DFT results

Formula  Case  Theory  Remark  Result
non-crystalline In-Zn oxide of metal composition In:Zn = 1:1  In atom (bonded to 5 O; 3.49 Å from the defect) at an O vacancy holding one H (charge +1; as H on metal; the missing O was bonded to 3 In and 1 Zn; nearest metals In at 2.0 Å, In at 2.3 Å, In at 2.5 Å, Zn at 2.6 Å and Zn at 2.6 Å)  HSE06 on r²SCAN geometries  such values missed their lab check, which had only other elements; a learned potential made the glass  quadrupole coupling C_Q of ¹¹⁵In -173 MHz
amorphous In-Ga-Zn oxide (In:Ga:Zn = 10:1:1)  In atom (bonded to 5 O; 3.89 Å from the defect) at an O vacancy (charge +2; the missing O was bonded to 4 In; nearest metals In at 2.2 Å, In at 2.5 Å, In at 2.6 Å, In at 2.6 Å and In at 3.7 Å)  r²SCAN  such values missed their lab check, which had only other elements; a learned potential made the glass  quadrupole coupling C_Q of ¹¹⁵In -83 MHz; field-gradient asymmetry η 0.82
a-InGaZnO (In:Ga:Zn = 3:1:2)  In atom (bonded to 5 O; 3.81 Å from the defect) at interstitial H (charge -1; as H on metal; nearest metals In at 1.7 Å, Ga at 1.9 Å, Zn at 2.9 Å, Ga at 3.0 Å and Ga at 3.2 Å)  r²SCAN  such values missed their lab check, which had only other elements; a learned potential made the glass; usually not the lowest form at this charge  quadrupole coupling C_Q of ¹¹⁵In -135 MHz; field-gradient asymmetry η 0.44
a-InGaZnO (In:Ga:Zn = 4:1:1)  In atom (bonded to 6 O at 2.12 to 2.33 Å), quenched, defect-free, sample ID 3  r²SCAN  such values missed their lab check, which had only other elements; a learned potential made the glass  quadrupole coupling C_Q of ¹¹⁵In 118 MHz; field-gradient asymmetry η 0.64
a-InGaZnO (In:Ga:Zn = 3:1:1)  In atom (bonded to 4 O and 1 H; to 5 O without the defect; 2.04 Å from the defect) at an O vacancy holding one H (charge +1; as H on metal; the missing O was bonded to 2 In and 1 Zn; nearest metals In at 1.9 Å, In at 2.2 Å, Zn at 3.0 Å, Ga at 3.2 Å and In at 3.7 Å)  r²SCAN  such values missed their lab check, which had only other elements; a learned potential made the glass; includes a lasting rearrangement of the glass  quadrupole coupling C_Q of ¹¹⁵In 227 MHz; field-gradient asymmetry η 0.68
underdense amorphous InGaZnO4 of density 5.24 g/cm³  In atom (bonded to 5 O; 3.57 Å from the defect) at an O vacancy holding one H (charge -1; as H on metal; the missing O was bonded to 1 In, 1 Ga and 1 Zn; nearest metals Zn at 1.6 Å, Ga at 2.1 Å, In at 2.7 Å, In at 3.6 Å and In at 3.7 Å)  LAK on r²SCAN geometries  such values missed their lab check, which had only other elements; a learned potential made the glass; metals trap two of the electrons, and in HSE06 such forms are almost never as stable as charge +1; includes a lasting rearrangement of the glass; the sign means little, as η is near 1  quadrupole coupling C_Q of ¹¹⁵In -154 MHz
non-crystalline In-Zn oxide of metal composition In:Zn = 1:3  In atom (bonded to 6 O; to 5 O without the defect; 2.62 Å from the defect) at interstitial H (charge -1; as a hydroxyl; nearest metals Zn at 2.2 Å, Zn at 2.3 Å, In at 2.5 Å, In at 2.6 Å and In at 2.6 Å)  LAK on r²SCAN geometries  such values missed their lab check, which had only other elements; a learned potential made the glass; it may ionize in a larger cell; metals trap two of the electrons, and in HSE06 such forms are almost never as stable as charge +1; includes a lasting rearrangement of the glass  quadrupole coupling C_Q of ¹¹⁵In 149 MHz
non-crystalline In-Ga oxide of metal composition In:Ga = 3:1  In atom (bonded to 6 O; 3.58 Å from the defect) at interstitial H (charge -1; as a hydroxyl; nearest metals In at 2.6 Å, Ga at 2.8 Å, Ga at 2.8 Å, In at 2.9 Å and Ga at 3.0 Å)  HSE06 on r²SCAN geometries  such values missed their lab check, which had only other elements; a learned potential made the glass; it may ionize in a larger cell; metals trap two of the electrons, and in HSE06 such forms are almost never as stable as charge +1  quadrupole coupling C_Q of ¹¹⁵In -288 MHz
a-InGaZnO (In:Ga:Zn = 1:3:2)  In atom (bonded to 6 O at 2.10 to 2.26 Å), quenched, defect-free, sample ID 2  r²SCAN with semicore states  such values missed their lab check, which had only other elements; a learned potential made the glass  quadrupole coupling C_Q of ¹¹⁵In -172 MHz
non-crystalline In-Zn oxide of metal composition In:Zn = 2:1  In atom (with a share of the trapped electrons; neighbours O at 2.20, 2.21, 2.27, 2.30 and 2.32 Å; nearest metal Zn at 2.91 Å; 2.67 Å from the defect) at interstitial H (charge -1; as a hydroxyl; nearest metals Zn at 2.3 Å, Zn at 2.5 Å, In at 2.7 Å, In at 2.9 Å and In at 2.9 Å)  LAK on r²SCAN geometries  such values missed their lab check, which had only other elements; a learned potential made the glass; it may ionize in a larger cell; metals trap two of the electrons, and in HSE06 such forms are almost never as stable as charge +1; includes a lasting rearrangement of the glass  quadrupole coupling C_Q of ¹¹⁵In 151 MHz; field-gradient asymmetry η 0.56
amorphous In-Zn oxide (In:Zn = 5:1)  In atom (bonded to 5 O; to 6 O without the defect; 2.71 Å from the defect) at an O vacancy holding one H (charge -1; as H on metal; the missing O was bonded to 3 In; nearest metals In at 1.9 Å, In at 2.0 Å, In at 2.4 Å, In at 2.7 Å and Zn at 4.0 Å)  HSE06 on r²SCAN geometries  such values missed their lab check, which had only other elements; a learned potential made the glass; the structure isn't a minimum in HSE06; it may ionize in a larger cell; metals trap two of the electrons, and in HSE06 such forms are almost never as stable as charge +1  quadrupole coupling C_Q of ¹¹⁵In 247 MHz
a-InGaZnO (In:Ga:Zn = 2:1:2)  In atom (bonded to 5 O at 2.07 to 2.20 Å), quenched, defect-free, sample ID 4  r²SCAN  such values missed their lab check, which had only other elements; a learned potential made the glass  quadrupole coupling C_Q of ¹¹⁵In -137 MHz; field-gradient asymmetry η 0.21
In2O3 in the amorphous state  In atom (with a share of the trapped electrons; neighbours O at 2.07, 2.11 and 2.16 Å; nearest metal In at 2.80 Å; 1.76 Å from the defect) at an O vacancy (charge 0; the missing O was bonded to 4 In; nearest metals In at 1.8 Å, In at 2.0 Å, In at 2.6 Å, In at 3.0 Å and In at 3.7 Å)  r²SCAN  such values missed their lab check, which had only other elements; a learned potential made the glass; it may ionize in a larger cell  quadrupole coupling C_Q of ¹¹⁵In 233 MHz; field-gradient asymmetry η 0.59
non-crystalline In-Ga oxide of metal composition In:Ga = 1:1  In atom (bonded to 5 O and 1 H; to 6 O without the defect; 2.37 Å from the defect) at an O vacancy holding one H (charge +1; as H on metal; the missing O was bonded to 4 In; nearest metals In at 2.2 Å, In at 2.3 Å, In at 2.4 Å, In at 2.5 Å and In at 3.7 Å)  r²SCAN  such values missed their lab check, which had only other elements; a learned potential made the glass  quadrupole coupling C_Q of ¹¹⁵In 284 MHz; field-gradient asymmetry η 0.52
a-InGaZnO (In:Ga:Zn = 2:1:1)  In atom (bonded to 7 O; to 6 O without the defect; 3.81 Å from the defect) at an O vacancy holding one H (charge +1; as H on metal; the missing O was bonded to 3 In and 1 Zn; nearest metals Zn at 1.9 Å, In at 2.2 Å, In at 2.4 Å, In at 2.6 Å and In at 3.5 Å)  HSE06 on r²SCAN geometries  such values missed their lab check, which had only other elements; a learned potential made the glass  quadrupole coupling C_Q of ¹¹⁵In -85 MHz
a-InGaZnO (In:Ga:Zn = 1:2:1)  In atom (bonded to 5 O; 2.56 Å from the defect) at interstitial H (charge -1; as H on metal; nearest metals Zn at 1.7 Å, In at 2.0 Å, In at 2.6 Å, Zn at 3.0 Å and Ga at 3.1 Å)  HSE06 on r²SCAN geometries  such values missed their lab check, which had only other elements; a learned potential made the glass; usually not the lowest form at this charge  quadrupole coupling C_Q of ¹¹⁵In -318 MHz
a-InGaZnO (In:Ga:Zn = 1:1:2)  In atom (bonded to 5 O at 2.03 to 2.27 Å), quenched, defect-free, sample ID 2  HSE06 on r²SCAN geometries  such values missed their lab check, which had only other elements; a learned potential made the glass  quadrupole coupling C_Q of ¹¹⁵In 323 MHz
a-InGaZnO (In:Ga:Zn = 4:2:3)  In atom (bonded to 5 O and 1 H; to 5 O without the defect; 2.26 Å from the defect) at an O vacancy holding two H (charge 0; as two H on metals; the missing O was bonded to 4 In; nearest metals In at 2.1 Å, In at 2.2 Å, In at 2.6 Å, In at 2.6 Å and In at 3.3 Å)  HSE06 on r²SCAN geometries  such values missed their lab check, which had only other elements; a learned potential made the glass  quadrupole coupling C_Q of ¹¹⁵In -385 MHz
a-InGaZnO (In:Ga:Zn = 1:3:6)  In atom (bonded to 6 O at 2.13 to 2.30 Å), quenched, defect-free, sample ID 4  HSE06 on r²SCAN geometries  such values missed their lab check, which had only other elements; a learned potential made the glass  quadrupole coupling C_Q of ¹¹⁵In 191 MHz
a-InGaZnO (In:Ga:Zn = 5:1:3)  In atom (bonded to 6 O at 2.13 to 2.34 Å) (the lower in coupling of 2 such), quenched, defect-free, sample ID 2  r²SCAN  such values missed their lab check, which had only other elements; a learned potential made the glass  quadrupole coupling C_Q of ¹¹⁵In -126 MHz; field-gradient asymmetry η 0.64
a-InGaZnO (In:Ga:Zn = 1:1:4)  In atom (with a share of the trapped electrons; neighbours O at 2.19, 2.28, 2.34 and 2.63 Å; nearest metal In at 3.36 Å; 1.83 Å from the defect) at an O vacancy (charge 0; the missing O was bonded to 2 In and 2 Zn; nearest metals In at 1.8 Å, In at 2.2 Å, Zn at 2.4 Å, Zn at 3.0 Å and Zn at 3.4 Å)  HSE06 on r²SCAN geometries  such values missed their lab check, which had only other elements; a learned potential made the glass; it may ionize in a larger cell  quadrupole coupling C_Q of ¹¹⁵In 318 MHz; field-gradient asymmetry η 0.54
a-InGaZnO (In:Ga:Zn = 2:2:1)  In atom (neighbours O at 2.12, 2.14, 2.22, 2.23, 2.24 and 2.29 Å; nearest metal Ga at 3.03 Å; 3.29 Å from the defect) at interstitial H (charge +1; as a hydroxyl; nearest metals Ga at 2.4 Å, In at 2.5 Å, Ga at 2.7 Å, Ga at 2.8 Å and In at 3.2 Å)  r²SCAN  such values missed their lab check, which had only other elements; a learned potential made the glass; the sign means little, as η is near 1  quadrupole coupling C_Q of ¹¹⁵In 120 MHz; field-gradient asymmetry η 0.90